Simulation summary

Within rev-vdW-DF2, CH₂CHCHCH₂O* + O* → CH₂CHCHCHO* + OH* on Rh(211) is found to have a C-H separation at the saddle point for the dissociating bond of 1.38 Å, a transition-state H–O distance for the bond being formed of 1.22 Å, a magnitude of the imaginary frequency at the transition state in the rigid-slab approximation of 1411 cm-1, a q_ads(TS), net Bader charge of -0.99 e and a zero-point vibrational energy correction to the forward reaction barrier of -0.19 eV.